wurtzite AlN [P63mc], Ga on Al's site next to a vacancy of N, charge -2, spin 1/2, about Cs symmetry, nucleus: Al with 3 N at 1.99 to 2.01 Å, with the most spin | hybrid DFT (HSE06) (remark: the isotropic part lacks core polarization) | principal ²⁷Al hyperfine coupling of smallest magnitude: 45.3 MHz | aluminum-27 A-tensor principal value ranked second by magnitude: 65.6 MHz | principal ²⁷Al hyperfine coupling of largest magnitude: 93.1 MHz